{"compound": "Na3AsSe4", "space_group": "No. 114", "method": "HSE06@PBE", "calculated band gap [eV]": 1.27}
{"compound": "GaIn2NAs2", "space_group": "No. 44", "method": "PBEsol", "volume [Å³ per atom]": 21.5}
{"compound": "Sc4InGaN6", "space_group": "C2/m", "system": "-1.5% biaxial strain in the (001) plane", "method": "PBE", "mean electron effective mass [electron masses]": 0.52}
{"compound": "ordered HgS0.5Te0.5", "space_group": "No. 156", "system": "+1% biaxial strain in the (0001) plane", "method": "LDA", "energy relative to the unstrained cell [meV/atom]": 1.424, "mean in-plane stress, positive in tension [GPa]": 0.810}
{"compound": "ordered W0.75Mo0.25", "space_group": "No. 10", "method": "PBEsol", "shortest distance from Mo to its first shell of neighbours [Å]": 2.724, "longest distance from Mo to its first shell of neighbours [Å]": 2.729}
{"compound": "Al2Se2Te", "space_group": "No. 160", "method": "PBE+D3(BJ)", "volume [Å³ per atom]": 22.7}
{"compound": "intermetallic Au2In", "space_group": "No. 194", "method": "PBE", "remark": "doubtful: it includes the strain energy of another functional's geometry", "formation energy [eV per atom]": -0.09}
{"compound": "TiSi2C3", "space_group": "P3m1", "method": "r²SCAN+rVV10", "volume [Å³ per atom]": 10.6}
{"compound": "ordered In0.75Al0.25N", "space_group": "No. 6", "method": "r²SCAN+SOC", "transverse speed of sound in a polycrystal [km/s]": 3.309, "elastic Debye temperature [K]": 455.3}
{"compound": "NbVCP", "space_group": "No. 187", "system": "-1.6% biaxial strain in the (10-10) plane", "method": "PBEsol", "lattice constant c [Å]": 10.97, "density [g/cm³]": 6.552, "mean distance to the nearest neighbour [Å]": 2.187, "shortest distance from C to its first shell of neighbours [Å]": 2.056, "longest distance from C to its first shell of neighbours [Å]": 2.203, "strain normal to the (10-10) plane [%]": 1.317}
{"compound": "ZnSiTe3", "system": "sheet", "method": "revPBE", "remark": "doubtful: it includes the strain energy of another functional's geometry", "formation energy [eV per atom]": 0.00}
{"compound": "BaGa2H2", "space_group": "P-3m1", "system": "+3% uniaxial strain along [0001], other dimensions held", "method": "PET-MAD-S 1.6 (machine-learned potential)", "energy relative to the unstrained cell [meV/atom]": 3.316, "uniaxial stress, positive in tension [GPa]": 1.999}